Simulation summary

HSE06, as a correction to r2SCAN+rVV10 gives the (001) surface of CuIn4SbF20 [P-1] an ionization potential from the HSE06 hybrid functional of 12.34 eV and an EA (HSE06, most stable surface) of 9.11 eV. r2SCAN gives Zr31SbO64 [I-4m2] an atomic volume of 11.3 A^3/atom. PBEsol predicts that the (10-10) face of hexagonal KLa2Te3 [No. 194] has a specific surface energy of 0.48 J/m^2. r2SCAN predicts that the (001) face of tetragonal As2BeSi3 [No. 119] has a specific surface energy of 1.00 J/m^2. r2SCAN+rVV10 gives monoclinic Cu2HgSSe3Sn [No. 8] a modulus of rigidity of 21 GPa and an E of 58 GPa. r2SCAN gives the (110) face of orthorhombic Mg3Ni2 [No. 65] (spin polarisation off) a specific surface energy of 0.81 J/m^2. PBEsol gives orthorhombic AuK3 [No. 63] (compare: mixture) a V0 (PBEsol) of 45.16 A^3/atom and an E_f (PBEsol) of -0.089 eV per atom. r2SCAN+rVV10, averaged at 300 K gives monoclinic B4Ga3O12Tl [No. 14] an average effective mass of holes of 3.03 m0. When Bi2O4Sr (C2/m) is measured, the density is 7.392 g/cm³ (from XRD lattice parameters). r2SCAN+rVV10 predicts that orthorhombic Bi2O4Sr [No. 55] (spin polarisation off) has a density of 6.73 g/cm^3 and an E_coh of 4.40 eV per atom. r2SCAN gives triclinic Ca4N4Si [No. 2] a modulus of rigidity of 45 GPa and an E of 116 GPa. r2SCAN gives the (310) face of tetragonal CsLaTe4 [No. 125] a specific surface energy of 0.36 J/m^2. HSE06 with spin-orbit coupling gives RbCu2I3 [Cmcm] a calculated bandgap energy of 3.30 eV. r2SCAN predicts that cubic CScTa [No. 216] has a density of 8.63 g/cm^3, a ΔE vs. competing phases of 77 meV per atom, an E_coh of 7.10 eV per atom and a D(EF) of 0.35 per eV per atom. r2SCANh predicts that tetragonal BO4Ta [No. 141] has a calculated bandgap energy of 4.98 eV. r2SCAN+rVV10 predicts that CdSe [P63/mmc] has a magnetic moment per atom of 0.00 μB per atom. r2SCAN predicts that rhombohedral Ni7Sc2 [No. 166] has a bulk modulus of 171 GPa. a fit to the RPA's screening (on r2SCAN's bands) predicts that orthorhombic As2BeSi [No. 26] has a screening parameter μ of 1.24 Å⁻¹. PBEsol gives the (101) face of orthorhombic B3ReTi [No. 63] a specific surface energy of 2.75 J/m^2. r2SCAN+rVV10 predicts that CsVTeO5 [P21/c] has a modulus of rigidity of 9 GPa and an E of 23 GPa. r2SCAN gives tetragonal BiIr3Sc2 [No. 129] an atomic volume of 19.6 A^3/atom. r2SCAN+rVV10 predicts that Y7N6F2 [R-3m] has an atomic volume of 14.3 A^3/atom. Experiment gives O5V2 (orthorhombic, Pmmn) a density of 3.36 g/cm³. r2SCAN+D4 predicts that monoclinic O5V2 [No. 12] has a density of 3.46 g/cm^3 and a ΔE vs. competing phases of 15 meV per atom. r2SCAN+rVV10 gives the (001) face of orthorhombic AlGaSe3 [No. 62] a specific surface energy of 0.21 J/m^2. r2SCAN gives Ba11Ir4O24 [I41/a] an atomic volume of 16.1 A^3/atom.